First-principles data

| compound | space group | case | functional | remark | result |
|---|---|---|---|---|---|
| Au4AgSn3 | #25 | uniaxial strain ∥ [001]: -1% | PET-OMat-S (machine-learned potential) | - | lowest optical phonon at the zone centre (negative if imaginary) 27.20 cm⁻¹ |
| Sr3Ag2Mg2P4 | #164 | - | DFT-PBEsol | - | lowest optical phonon at the zone centre (negative if imaginary) 57.06 cm⁻¹ |
| Y5B | #166 | - | hybrid DFT (HSE06) | - | lowest optical phonon at the zone centre (negative if imaginary) -212.0 cm⁻¹ |
| TlLiZn3O4 | #8 | in the unit cell of TlLiCd3O4 | DFT-PBEsol | - | lowest optical phonon at the zone centre (negative if imaginary) 23.43 cm⁻¹; long-wavelength refractive index (mean over directions) 2.302 |
| CdGaAsS | #160 | - | MACE-MPA-0 (machine-learned potential) | - | lowest optical phonon at the zone centre (negative if imaginary) 51.28 cm⁻¹ |
| monoclinic Cu2SiS3 | - | +1.5% equibiaxial strain in (001) | DFT (r2SCAN) | - | lowest optical phonon at the zone centre (negative if imaginary) 66.95 cm⁻¹; mean electronic relative permittivity 7.813; long-wavelength refractive index (mean over directions) 2.795 |
| MgZrRhZn | #216 | - | DFT-PBEsol | - | lowest optical phonon at the zone centre (negative if imaginary) 102.9 cm⁻¹; electron-phonon coupling constant λ 0.602; electrons' mean free path at 300 K 2.985 nm |
| AuGaSiSe4 | #82 | - | DFT (r2SCAN) | - | lowest optical phonon at the zone centre (negative if imaginary) 23.32 cm⁻¹; mean electronic relative permittivity 7.904; long-wavelength refractive index (mean over directions) 2.812 |
| Zn5Se4Te | #119 | +1% equibiaxial strain in (100) | DFT-PBEsol | - | lowest optical phonon at the zone centre (negative if imaginary) 46.05 cm⁻¹ |
| NiAgBi4 | #123 | - | DFT (r2SCAN) | - | lowest optical phonon at the zone centre (negative if imaginary) 39.53 cm⁻¹ |
| CaIr2O6 | #162 | - | MACE-MPA-0 (machine-learned potential) | - | lowest optical phonon at the zone centre (negative if imaginary) 127.5 cm⁻¹ |
| Pb5ZnS5Te | #8 | - | DFT-PBEsol | - | lowest optical phonon at the zone centre (negative if imaginary) 26.91 cm⁻¹ |
| Mo3S3Se2Te | #8 | +1.5% (001) biaxial strain, out-of-plane dimension fixed | rVV10 | - | lowest optical phonon at the zone centre (negative if imaginary) 86.74 cm⁻¹ |
| NbMoS4 | #38 | - | GFN1-xTB (tight binding) | doubtful: it relaxed to a cell whose proportions differ from the given one's by over 8% | lowest optical phonon at the zone centre (negative if imaginary) 118.2 cm⁻¹ |
| Ti4GaSi | I422 | - | DFT (r2SCAN) | - | lowest optical phonon at the zone centre (negative if imaginary) 127.8 cm⁻¹ |
| Ba2InTaO6 | #225 | - | hybrid DFT (HSE06) | - | lowest optical phonon at the zone centre (negative if imaginary) 57.14 cm⁻¹ |
| RbLiCdO2 | #12 | +1% equibiaxial strain in (001) | DFT (r2SCAN) | - | lowest optical phonon at the zone centre (negative if imaginary) 50.48 cm⁻¹; mean electronic relative permittivity 3.543; long-wavelength refractive index (mean over directions) 1.882 |
| tetragonal rutile SnO2 | - | +2% equibiaxial strain in (100) | hybrid DFT (HSE06) | - | lowest optical phonon at the zone centre (negative if imaginary) 142.5 cm⁻¹ |
| Ca2Rh3As | #166 | +1% (0001) biaxial strain, out-of-plane dimension fixed | DFT (r2SCAN) | - | lowest optical phonon at the zone centre (negative if imaginary) 81.11 cm⁻¹ |
| FePt2Ni | #123 | - | MACE-MPA-0 (machine-learned potential) | - | lowest optical phonon at the zone centre (negative if imaginary) 104.9 cm⁻¹ |
| BeSiAs2 | #33 | - | hybrid DFT (HSE06) | - | lowest optical phonon at the zone centre (negative if imaginary) 89.96 cm⁻¹ |
| Sn2Ge2SSe3 | #160 | uniaxial strain ∥ [11-20]: +1.5% | MACE-MPA-0 (machine-learned potential) | doubtful: it relaxed to a cell whose proportions differ from the given one's by over 8% | lowest optical phonon at the zone centre (negative if imaginary) 33.92 cm⁻¹ |
| Ta8AlGaGe2 | P422 | +2.4% biaxial strain in the (001) plane | DFT (r2SCAN) | - | lowest optical phonon at the zone centre (negative if imaginary) 88.85 cm⁻¹ |
| Pd2AuAl | #123 | - | PET-OMat-S (machine-learned potential) | - | lowest optical phonon at the zone centre (negative if imaginary) 82.02 cm⁻¹ |